Calculated properties

zinc-blende ZnS in F-43m, +4.5% shear strain between [110] and [001]; PET-OMAD-S (machine-learned potential); mean phonon thermal conductivity κph at a temperature of 300 K 37.30 W/m-K; orientation-averaged phonon thermal conductivity at 300 K for isotopically pure material 42.55 W/m-K [expt.: ZnS (cubic, F-43m): thermal conductivity 27 W/(m K) (single crystal, undoped)]